DFT results

When Mg₃CoPd₂In₃ (P6̄2m, No. 189) is calculated with r²SCAN, the field gradient Vzz (In) is -9.35 ×10²¹ V/m², the field gradient's asymmetry (In) is 0.29, the quadrupole coupling size (In) is 175 MHz and the highest NQR line (In) is 28.9 MHz.
When RbCdScS3 (P21/m) is calculated with r2SCAN+rVV10, the mean Bader basin volume (Rb) is 27.8 Å³, the mean Bader basin volume (Cd) is 18.0 Å³, the mean Bader basin volume (Sc) is 10.5 Å³ and the mean Bader basin volume (S) is 31.5 Å³.
We ran r2SCAN+rVV10 on the 193Ir nuclear gamma resonance (NGR) spectrum of La₈Ir₃PTe₄ (R3̄m, No. 166) and found that its isomer shift against Ir metal (Ir) is 3.62 mm/s.
When Sr2Mn3O8 (C2/m) is calculated with r2SCAN+U, the shear modulus is 54.4 GPa, the Young's modulus is 144 GPa, the Poisson ratio is 0.32, the density is 4.78 g/cm³, the hydrostatic bulk modulus is 133 GPa and the universal anisotropy index is 1.1.
When Ag4Zn2Ga (Cmmm) is calculated with r²SCAN, the permittivity at 633 nm (ε1) is -5.7 and the permittivity at 633 nm (ε2) is 17.
When YMgAg4Al2 (R-3m) is calculated with r²SCAN (remark: metallic, and in good metals electrons carry most of the heat), the bulk over shear modulus is 2.82, the longitudinal sound speed is 4.29 km/s, the transverse sound speed is 2.10 km/s, the mean sound speed is 2.36 km/s, the Debye temperature is 265 K and the minimum lattice thermal conductivity is 0.67 W/(m K).
We ran r2SCAN+rVV10 on MnOSe (Pnma, No. 62) and found that its elastic constant (C44) is 8.4 GPa, its elastic constant (C55) is 12.1 GPa and its elastic constant (C66) is 69.3 GPa.
We ran r2SCAN+U on vanadium(III) phosphate (P6₃mc, No. 186) and found that its mean Bader charge (V) is 2.06 e, its mean Bader charge (P) is 3.94 e and its mean Bader charge (O) is -1.50 e.
We ran r²SCAN on BaNbF₆ (R3̄m, No. 166) and found that its electrons per atom (filled shells, Ba 5p) is 6.0, its band centre from the valence band top (filled shells, Ba 5p) is -13.58 eV, its electrons per atom (filled shells, Nb 4d) is 2.5, its band centre from the valence band top (filled shells, Nb 4d) is -5.83 eV, its electrons per atom (filled shells, F 2p) is 5.6 and its band centre from the valence band top (filled shells, F 2p) is -6.63 eV.
We ran r2SCAN+U on CrSn(PO₄)₂ (P2₁/m, No. 11) and found that its mean spins with what they induce (Cr) is 4 μB.
We ran r2SCAN+rVV10 on C₁₄H₁₆CuN₂O₆ (P1̄, No. 2) and found that its mean Bader basin volume (N) is 12.4 Å³, its mean Bader basin volume (H) is 5.8 Å³, its mean Bader basin volume (Cu) is 11.8 Å³, its mean Bader basin volume (C) is 9.5 Å³ and its mean Bader basin volume (O) is 16.5 Å³.
We ran r²SCAN on YbAuCd (Pnma, No. 62) and found that its unscreened plasma energy of free electrons is 3.54 eV, its least unscreened plasma energy over polarisations is 3.25 eV, its lowest plasmon is 8.13 eV, its plasmonic quality −ε1/ε2 at 633 nm is 0.70, its sunlight absorbed by an opaque piece is 33 % and its daylight through a 10 nm film is 29 %.